HSE06+BSE predicts that a sheet of SrHI (P4/nmm) (1 layer) has a ground-state direct-exciton binding energy of 1.252 eV and an optical gap (lowest bright exciton) of 4.216 eV.

r2SCAN meta-GGA predicts that Bi1 Br6 Cs1 Sr1 (11-20) (No. 149) (15.3 Å thick) has an ionisation energy of 6.91 eV.